Simulation summary

Calculations on Cd2OTe [#122] with HSE06 (remark: doubtful: it includes the strain energy of another functional's geometry) yield a heat of formation of -0.71 eV per atom.

Calculations on Ti2V2C3N [#166] with r2SCAN yield a heat of formation of -1.06 eV per atom.